At the r2SCAN+rVV10 level, an N atom (in C8H25MoN4; bonded to 2 C and Mo; one of 3 alike) of reacted Mo(NMe2)4 (turned into C8H25MoN4 (with H from the slab, on O)) on a-SiO$_{2}$ (4.1 OH/nm²) (coverage 0.69 per nm²) (remark: one small patch, and a learned potential made the glass; the surface is metastable, as it has a lower form; other products may be lower) shows a minimum bond distance r$_{min}$(N–C) of 1.45 Å, a N-C bond length (max) of 1.46 Å, a r(N-Mo) of 1.94 Å and a height along the surface normal, measured from the adsorbate-free slab's topmost heavy atom of 1.8 Å.